With r2SCAN meta-GGA, we obtain for W₃RhAl₄ in Cmmm a heat of formation of -0.18 eV/atom.
Calculations on KCaI₂Br in P1 (ε_biax = +1% in the (001) plane) with evGW0@r2SCAN yield a calculated minimum vertical band gap of 6.560 eV.